| Formula | Symmetry | Case | Theory | Result |
|---|---|---|---|---|
| KAuSi₂ | P4/mmm, tetragonal | - | DFT-PBEsol | min. optical phonon freq. at Γ (imag. as negative) 30.46 cm-1 |
| ScMnAsO | P4/nmm, tetragonal | +1% biaxial strain in the (001) plane, other dimensions held | hybrid DFT (HSE06) | min. optical phonon freq. at Γ (imag. as negative) -25.40 cm-1 |
| Rb₂LiIrBr₆ | P3̄m1, trigonal | - | DFT (r2SCAN) | min. optical phonon freq. at Γ (imag. as negative) 25.95 cm-1; direction-averaged optical dielectric constant 3.282; zero-frequency electronic refractive index (directional average) 1.812; n_e − n_o -0.011 |
| NbFePtPd | I4̄m2, tetragonal | - | DFT (r2SCAN) | min. optical phonon freq. at Γ (imag. as negative) 129.9 cm-1 |
| TiCoPtCu | F4̄3m, cubic | - | MACE-MPA-0 (machine-learned potential) | min. optical phonon freq. at Γ (imag. as negative) 152.0 cm-1 |
| AuCuSb | F4̄3m, cubic | on the lattice of AuSnSb | DFT (r2SCAN) | min. optical phonon freq. at Γ (imag. as negative) -65.98 cm-1 |
| NbFe₂In | Fm3̄m, cubic | -1% biaxial strain in the (110) plane | MACE-MPA-0 (machine-learned potential) | min. optical phonon freq. at Γ (imag. as negative) 167.9 cm-1 |
| NaLuO₂ | P6₃/mmc, hexagonal | -2% uniaxial strain along [1-100] | DFT (r2SCAN) | min. optical phonon freq. at Γ (imag. as negative) 33.01 cm-1; direction-averaged optical dielectric constant 3.421; zero-frequency electronic refractive index (directional average) 1.850 |